First-principles data

RPBE//rev-vdW-DF2 predicts that the surface step CH$_{3}$CH$_{2}$OH* + F* → CH$_{3}$CH$_{2}$O* + HF* on an Mo(110) slab carrying 10.7 preadsorbed F atoms per nm² (cell cross-section 1.12 nm^2) (remark: an adsorbed state may be short-lived; the layer has a lower arrangement that the search missed) has a reverse activation barrier from the separately adsorbed products of 0.63 eV.